Simulation summary

reaction Nb(N(CH3)2)5(g) + 2 SiHCl3(g) → NbSi2(s) + 5 CH3NCH2(g) + 1/2 H2(g) + 6 HCl(g) by r2SCAN+rVV10//rev-vdW-DF2 (remark: this method missed its lab check, putting depositions too far uphill) → electronic contribution to the reaction energy 10.37 eV, Gibbs free energy change at 200 °C for gaseous reactants and products each at 1 bar 3.46 eV, Gibbs free energy change at 300 °C for gaseous reactants and products each at 1 bar 2.20 eV, Gibbs free energy change at 400 °C for gaseous reactants and products each at 1 bar 0.95 eV